Computed values

| compound | symmetry | system | method | remark | result |
|---|---|---|---|---|---|
| wollastonite-type CaGeO3 | - | substitutional Fe impurity at the Ge site (Fe_Ge) (site 3 of 3), substitution level 1/6 | r2SCAN+rVV10 | - | computed widest gap near the Fermi level 1.208 eV; computed gap between filled and empty levels 1.208 eV |
| delta′-NbN | - | substitutional Pb impurity at the Nb site (Pb_Nb), substitution level 1/18 | rev-vdW-DF2 | doubtful: it includes the strain energy of another functional's geometry | substitution energy 6.85 eV |
| NiIrBaAs2 | #119 | neutral vacant Ni site (Va_Ni), 25-atom supercell, referenced to the pure elements | DFT (PBEsol) | - | formation energy 0.67 eV |
| Au2Zn2Al | - | (010) film, about 14 Å thick (on the ordered crystal's own axes) | HSE06 hybrid DFT | - | computed band gap 0.00 eV |
| BeCa2N2 | #139 | substitutional C impurity at the N site (C_N), substitution level 1/10 | AM05 | doubtful: the moment doesn't fit the electron count, so bands are partly filled on this k-mesh | computed widest gap near the Fermi level 0.743 eV; computed gap between filled and empty levels 0.000 eV |
| 1T-TiS2 | - | substitutional Zr impurity at the Ti site (Zr_Ti), substitution level 1/9 | HSE06 hybrid DFT | doubtful: it includes the strain energy of another functional's geometry | substitution energy -0.62 eV |
| Ti5V7 | P-3m1 | (10-10) surface, 12.9 Å film | HSE12s | - | work function 3.97 eV |
| Cu3AgCo3 | #160 | (11-20) face, t_film = 3.8 Å | DFT (PBEsol) | doubtful | spin polarisation near the Fermi level -61.77 % |
| Ta2GaC MAX phase | P63/mmc | V substituting for Ta, 1 in 16 | r2SCAN meta-GGA | - | substitution energy 0.10 eV |
| theta-MnN | #139 | substitutional Ni impurity at the Mn site (Ni_Mn), substitution level 1/16 | r2SCAN+rVV10 | - | density of states within about 0.4 eV of the Fermi level 0.294 states/eV per atom; spin polarisation near the Fermi level 3.35 %; largest spin moment on one atom 3.457 μB |
| CuAg8 | #148 | - | PET-MAD-S 1.6 (machine-learned potential) | - | lowest optical phonon at the zone centre (negative if imaginary) 57.94 cm⁻¹ |
| ZrO2 | - | thin (110)-oriented layer, roughly 7 Å in thickness, outermost Zr sites occupied by Sn | WC | - | electron affinity 4.26 eV |
| InCd2SbO6 | #146 | neutral Sb-on-Cd antisite defect (Sb_Cd) (6-fold site), 30-atom supercell, referenced to the pure elements | SevenNet-0+D3(BJ) (machine-learned potential) | - | formation energy 0.47 eV |
| Al2SSe2 | #44 | (110) face, t_film = 10.8 Å | rMS-RPBEl | - | ionization energy 6.39 eV |
| Au2Ti2C | #166 | (11-20) face, t_film = 10.6 Å | DFT (PBEsol) | - | work function 3.91 eV |
| YBa2S3 | - | thin (010)-oriented layer, with a thickness of about 13 Å, orientation given in the ordered crystal's own axes | SOGGA | - | work function 2.52 eV |
| Co2Fe2Ge | - | thin (0001)-oriented layer, about 12 Å thick, orientation given in the ordered crystal's axes, with manganese in place of the outermost iron | HSE06 hybrid DFT | - | net magnetic moment 1.99 μB/atom |
| Mo3CrC2N2 | #156 | - | PBEsol+DMFT | - | largest lasting moment of a d shell in the paramagnet 0.164 μB; largest instantaneous moment of a d shell 1.901 μB; mass enhancement of the quasiparticles 1.149 |
| 2H-NiBaO3 | #194 | (11-20) face, t_film = 11.2 Å | DFT-LDA | doubtful: it includes the strain energy of another functional's geometry | surface energy 0.99 J/m2 |
| Ag3CuAl3 | I4mm | - | SG4 | - | computed band gap 0.00 eV |
| MoW2TaGe8 | #6 | - | r2SCAN meta-GGA | - | density of states within about 0.4 eV of the Fermi level 0.285 states/eV per atom |
| ordered MoS1.25Se0.5Te0.25 | - | neutral vacant Mo site (Va_Mo) (next to 5 S and 1 Te) in a sheet, 36 atoms/cell | HISS | doubtful | computed widest gap near the Fermi level 0.776 eV; computed gap between filled and empty levels 0.776 eV; net spin moment of the cell 0.000 μB |
| Sc2Zr2N3 | - | (001) film, about 11 Å thick (on the ordered crystal's own axes) | HSE06 hybrid DFT | - | density of states within about 0.2 eV of the Fermi level 0.384 states/eV per atom |
| SnPb4Se4Te | #8 | neutral vacant Pb site (Va_Pb) (site 4 of 4), 30 atoms/cell | r2SCAN meta-GGA | - | mean outward shift of the defect site's first shell of neighbours 0.138 Å; largest shift of a host atom 0.276 Å |